| Compound | Symmetry | Case | Functional | Nearest-neighbor Pd-Te distance (charge state -1) [Å] | off-center displacement of Pd (charge state -1) [Å] |
|---|---|---|---|---|---|
| cubic ordered Mg$_{0.75}$Cd$_{0.25}$Te | No. 215 | substitutional Pd impurity at the Cd site, chemically ordered alloy | r²SCAN+rVV10 | 2.70 | 0.01 |